Simulation summary

* InGaZnO4 (amorphous, low density, 5.24 g/cm³), O atom (bonded to 1 In and 3 Zn at 1.88 to 2.20 Å), defect-free quenched configuration #3: DFT-r2SCAN (remark: such values missed their lab check; a learned potential made the glass) ¹⁷O QCC (C_Q) -2.59 MHz, electric field gradient asymmetry parameter 0.72
* a-In–Ga–Zn–O with cation ratio In:Ga:Zn = 3:1:2, O atom (bonded to 4 In at 2.10 to 2.29 Å), defect-free quenched configuration #1: HSE06 on r²SCAN geometries (remark: such values missed their lab check; a learned potential made the glass) ¹⁷O QCC (C_Q) 3.10 MHz